First-principles data

## Mn3Zr3S8 (space group R-3m, #166)
r2SCAN meta-GGA results
closest Mn–S contact distance: 2.37 Å
closest Zr–S contact distance: 2.59 Å

## GaCr3Se5 (space group C2/m)
r2SCAN meta-GGA results
closest Cr–Se contact distance: 2.48 Å
closest Ga–Se contact distance: 2.91 Å

## Ba2Mo15Se19 (space group R-3c, #167)
r2SCAN meta-GGA results
closest Mo–Se contact distance: 2.54 Å
closest Ba–Se contact distance: 3.30 Å

## Au6InSb (space group P4/mmm, #123)
r2SCAN meta-GGA results
shortest Au–Au bond length: 2.95 Å
closest Au–In contact distance: 2.95 Å
closest Au–Sb contact distance: 2.95 Å

## V4Rh3Ir (space group Pmc21)
r2SCAN meta-GGA results
shortest V–V bond length: 2.35 Å
closest V–Ir contact distance: 2.62 Å
closest V–Rh contact distance: 2.62 Å

## LiPb2BiSe4 (space group P2/m, #10)
r2SCAN+rVV10 results
closest Li–Se contact distance: 2.81 Å
closest Bi–Se contact distance: 2.91 Å
closest Pb–Se contact distance: 3.00 Å

## Sc3Ru2 (space group P4/mmm, #123)
r2SCAN meta-GGA results
closest Sc–Ru contact distance: 2.68 Å
shortest Sc–Sc bond length: 3.10 Å

## HfTa3Mn4 (space group P4/mmm, #123)
r2SCAN meta-GGA results
closest Ta–Mn contact distance: 2.61 Å
closest Hf–Mn contact distance: 2.72 Å

## YCu6Si2 (space group P4/mmm)
r2SCAN meta-GGA results
closest Cu–Si contact distance: 2.34 Å
shortest Cu–Cu bond length: 2.49 Å
closest Y–Si contact distance: 3.07 Å

## C14H19NO4 (space group P21, #4)
r2SCAN+rVV10 results
closest H–O contact distance: 0.98 Å
closest H–N contact distance: 1.01 Å
closest C–H contact distance: 1.08 Å
closest C–O contact distance: 1.22 Å
shortest C–C bond length: 1.39 Å

## BaCoGe3 (space group I4mm, #107)
r2SCAN meta-GGA results
closest Co–Ge contact distance: 2.42 Å
closest Ba–Ge contact distance: 3.28 Å

## Hf3CoTe (space group P21/m, #11)
r2SCAN meta-GGA results
closest Hf–Co contact distance: 2.44 Å
closest Hf–Te contact distance: 2.88 Å